Computed values

formula & space group & theory & shear modulus [GPa] & Young's modulus [GPa] \\
\hline
AuHgIn & R$\bar{3}$m & DFT (r2SCAN) & 10 & 28 \\
Pb$_4$AsP$_3$ & R$\bar{3}$ & r2SCAN+rVV10 & 10 & 25 \\
ZrNb$_2$W & Fm$\bar{3}$m & DFT (PBEsol) & 42 & 116 \\
MgFe$_2$As$_2$ & P2/c & DFT (r2SCAN) & 31 & 81 \\